r2SCAN gives Sr$_{3}$SiO$_{5}$ (space group I4/mcm, tetragonal) a density of 4.830 g/cm³, a mean distance to the nearest neighbour of 2.038 Å, a lattice constant a of 6.867 Å, a lattice constant c of 10.81 Å and a mean distance from Sr to its 8 nearest neighbours of 2.698 Å.
r2SCAN gives RhCu$_{3}$ (space group Cmmm, orthorhombic) a density of 10.01 g/cm³, a mean distance to the nearest neighbour of 2.572 Å, a lattice constant a of 5.226 Å, a lattice constant b of 7.182 Å, a lattice constant c of 2.594 Å and a mean distance from the Rh site to its 12 nearest neighbours of 2.582 Å.
HSE06 predicts that CoSbTe (space group P2$_{1}$3, cubic) has a density of 8.505 g/cm³, a mean distance to the nearest neighbour of 2.570 Å, a lattice constant a of 6.221 Å and a mean distance from Co to its 6 nearest neighbours of 2.571 Å. Measurements on CoSbTe (marcasite type, Pnnm) find a density of 8.11 g/cm³ (298 K, X-ray density).
r2SCAN predicts that cuprite Cu$_{2}$O (uniaxial strain ∥ [110]: +1.5%) has a density of 6.205 g/cm³, a mean distance to the nearest neighbour of 1.839 Å, a shortest distance from Cu to its first shell of neighbours of 1.838 Å, a longest distance from Cu to its first shell of neighbours of 1.840 Å and a mean transverse strain of -0.716 %. Experimentally, unstrained Cu2O (cuprite, Pn-3m) has a density of 6.1047 g/cm³ (299 K, X-ray density).
r2SCAN predicts that TiMnIr$_{8}$ (space group P4/m, tetragonal) has a density of 19.19 g/cm³, a mean distance to the nearest neighbour of 2.691 Å, a lattice constant a of 6.062 Å, a lattice constant c of 3.864 Å, a mean distance from Mn to its 12 nearest neighbours of 2.731 Å and a mean distance from Ti to its 12 nearest neighbours of 2.711 Å.
r2SCAN predicts that NbPt$_{3}$ (space group P6$_{3}$/mmc, hexagonal) has a density of 17.99 g/cm³, a mean distance to the nearest neighbour of 2.759 Å, a lattice constant a of 5.567 Å, a lattice constant c of 4.665 Å and a mean distance from the Pt site to its 12 nearest neighbours of 2.810 Å.
HSE06 gives Ba$_{2}$OsH$_{6}$ (space group Fm-3m, cubic) a density of 6.025 g/cm³, a mean distance to the nearest neighbour of 1.982 Å, a lattice constant a of 8.037 Å and a mean distance from the Os site to its 6 nearest neighbours of 1.732 Å.
r2SCAN gives ordered BaZr$_{0.5}$Ti$_{0.5}$Se$_{3}$ (space group Fm-3m, cubic) a density of 5.381 g/cm³, a mean distance to the nearest neighbour of 2.759 Å, a lattice constant a of 10.31 Å and a mean distance from the Se site to its 2 nearest neighbours of 2.577 Å.